Compound; Case; Functional; Remark; Result
α-cristobalite SiO2(101) terminated by 4.9 non-geminal single silanol groups per nm²; reaction O-H* + MoOCl4 → O-MoCl4(OH)* (addition across a double bond), surface cell area 1.63 nm²; transition-state theory on HSE06-D3(BJ)//r²SCAN+rVV10; "not checked against measurements; a higher saddle may lie on the way"; "log10 of the rate coefficient in s⁻¹ for crossing the barrier out of the adsorbed state at 300 °C 2.6; log10 of the rate coefficient in s⁻¹ for crossing the barrier out of the adsorbed state at 400 °C 4.1"
clean Si(001)-2×1 treated in a periodic cell of four dimers; "reaction Si2H6(g) → SiH3* + SiH3* (dissociative adsorption; the two halves go to facing atoms of two dimer rows) at whichever two nearby dimer atoms give the lowest path (bare Si and bare Si), surface cell area 1.18 nm²"; transition-state theory on rev-vdW-DF2//r²SCAN+rVV10; "r2SCAN+rVV10 missed its lab check on barriers; a spin crossing wasn't calculated; a state with two lone dangling bonds may have a lower, spin-polarized form"; "log10 of the rate coefficient in s⁻¹ for crossing the barrier out of the adsorbed state at 800 °C 10.3; log10 of the rate coefficient in s⁻¹ for crossing the barrier out of the adsorbed state at 1000 °C 10.6"
4H-SiC(000-1) with single-bilayer steps and hydrogen passivation everywhere but the reaction site; "reaction SiCl2(g) → SiCl2* (addition to dangling bonds; the Si atom bridges the two sites) at an atom of a step's edge and the lower terrace's nearest (bare Si and bare C), surface cell area 2.62 nm²"; transition-state theory on r²SCAN+rVV10; "this method missed its lab check on barriers; a barrierless path may exist"; "log10 of the rate coefficient in s⁻¹ for crossing the barrier out of the adsorbed state at 1100 °C 12.4; log10 of the rate coefficient in s⁻¹ for crossing the barrier out of the adsorbed state at 1350 °C 12.5; log10 of the rate coefficient in s⁻¹ for crossing the barrier out of the adsorbed state at 1600 °C 12.5"
otherwise H-covered Si(001)-2×1, with its top two layers of Ge; "reaction Cl* + H* → HCl(g) (recombinative desorption; both atoms leave one Ge atom) with both atoms from the first of two neighbouring top atoms that aren't dimerised (GeH-Cl and GeH-H), surface cell area 2.36 nm²"; transition-state theory on RPBE//r²SCAN+rVV10; r2SCAN+rVV10 missed its lab check on barriers; "log k (base 10, s⁻¹), 400 °C 2.8; log k (base 10, s⁻¹), 600 °C 5.3; log k (base 10, s⁻¹), 800 °C 7.0; log k (base 10, s⁻¹), 1000 °C 8.1"
OH-terminated amorphous InGaZnO4 (6.9 OH/nm²); "reaction O-AlMe(OiPr)* + H2O → O-Al(OH)(OiPr)* + CH4 (co-reactant's ligand exchange; following O-H* + AlMe2(OiPr) → O-AlMe(OiPr)* + CH4; the grafted Al is bonded to two O of the surface), surface cell area 1.16 nm²"; transition-state theory on HSE06-D3(BJ)//r²SCAN+rVV10; "r2SCAN+rVV10 missed its lab check on barriers; one patch of a glass that a learned potential made"; "log10 of the rate coefficient in s⁻¹ for crossing the barrier out of the adsorbed state at 300 °C 1.4; log10 of the rate coefficient in s⁻¹ for crossing the barrier out of the adsorbed state at 400 °C 3.1"
β-Si3N4(0001) with 6.0 NH2 and 6.0 NH per nm²; "reaction N-Hf(NEtMe)3* + NH3 → N-Hf(NH2)(NEtMe)2* + HNEtMe (co-reactant's ligand exchange; following N-H* + Hf(NEtMe)4 → N-Hf(NEtMe)3* + HNEtMe; the grafted Hf is bonded to one NH and one NH2 of the surface), 1.50 nm² cell"; transition-state theory on r²SCAN+rVV10; this method missed its lab check on barriers; "log10 of the rate coefficient in s⁻¹ for crossing the barrier out of the adsorbed state at 300 °C 5.8; log10 of the rate coefficient in s⁻¹ for crossing the barrier out of the adsorbed state at 400 °C 6.9"
AlN(10-10) surface terminated by one NH2 per top-layer Al and one H per top-layer N; reaction N-H* + SiH3(NiPr2) → N-SiH3* + HNiPr2 (first ligand exchange), surface cell area 0.93 nm²; transition-state theory on ωB97M-V//r²SCAN+rVV10; "r2SCAN+rVV10 missed its lab check on barriers; a higher saddle may lie on the way"; "log10 of the rate coefficient in s⁻¹ for crossing the barrier out of the adsorbed state at 100 °C -1.5; log10 of the rate coefficient in s⁻¹ for crossing the barrier out of the adsorbed state at 200 °C 1.2; log10 of the rate coefficient in s⁻¹ for crossing the barrier out of the adsorbed state at 300 °C 2.9; log10 of the rate coefficient in s⁻¹ for crossing the barrier out of the adsorbed state at 400 °C 4.0"